Calculated properties

At the r²SCAN+rVV10 level, the sodium cadmium arsenide NaCdAs [P63mc] shows a ρ of 5.35 g/cm3 and a crystal binding energy relative to isolated atoms of 2.32 eV/atom.
According to r²SCAN+rVV10, MgAuScSiS4 [P-1] has a net magnetic moment μ of 0.00 μB/atom.
At the r²SCAN+U level, Ru2WO6 [P321] shows a largest atom-resolved magnetic moment of 0.64 μB, a saturation magnetic polarisation J_s of 0.24 T and a FM stabilisation energy against the most favourable competing order of 1 meV per magnetic atom.
At the the RPA on the volume (on PBEsol's orbitals) level, NaBaAlWO6 [P4/nmm] shows a V_0 (RPA) of 11.64 Å³ per atom.
At the r²SCAN+rVV10 level, LiAsF6 [R-3] shows a net magnetic moment μ of 0.00 μB/atom.
According to r²SCAN+U, MgMnTc2O6 [R3] has a shear modulus G of 57 GPa and an elastic modulus of 154 GPa.
According to r²SCAN+rVV10, Tl2CuFeGa2Te6 [P-4m2] has a shear modulus G of 15 GPa and an elastic modulus of 40 GPa.
According to r2SCAN, ZnGeP2 [P-4m2] has a mass of zinc liberated in step 1 relative to initial sample mass of 32.7 %.